Computed values

r2SCAN+rVV10 + harmonic transition-state theory on rescaled r2SCAN geometries and vibrations predicts that F migration by the interstitial mechanism in Ti5Si3 [P63/mcm] (in the fastest direction, along [001], under 1 bar of F2, as if the solution stayed dilute and no compound formed) (remark: not checked against measurements; beyond the dilute limit, so only a formal value) has a log₁₀ of the permeability Φ (atoms m⁻¹ s⁻¹) at 100 °C of 50.0, a log₁₀ of the permeability Φ (atoms m⁻¹ s⁻¹) at 400 °C of 35.4 and a log₁₀ of the permeability Φ (atoms m⁻¹ s⁻¹) at 800 °C of 28.8. r2SCAN + harmonic transition-state theory predicts that Cl diffusing interstitially in Nb2N [P-31m] (ground state Cl_N with the N atom pushed out, fast direction lying in (001), p(HCl) = p(H2) = 1 bar, infinite dilution, compound formation suppressed) (remark: not checked against measurements; the lowest interstitial has a host atom off its site, which may take a high barrier to reach; in the undisturbed crystal it would dissolve less, bind to vacancies more strongly and perhaps move faster; the small cell strains the saddle, raising its energy; reaching this path from the most stable site may cost more) has a log₁₀ of the permeability Φ (atoms m⁻¹ s⁻¹) at 100 °C of -59.8, a log₁₀ of the permeability Φ (atoms m⁻¹ s⁻¹) at 400 °C of -25.9 and a log₁₀ of the permeability Φ (atoms m⁻¹ s⁻¹) at 800 °C of -10.1.